Simulation summary

Task: estimate the r²SCAN result for substitutional Ag at the Al site of the Σ5 (310)[001] symmetric tilt grain boundary in CsCl-type RhAl (substituted for the most compressed Al atom, one solute atom per 0.84 nm² of grain boundary) (remark: not checked against measurements).
Answer: segregation energy from a substitutional site in bulk RhAl (negative if bound) 0.72 eV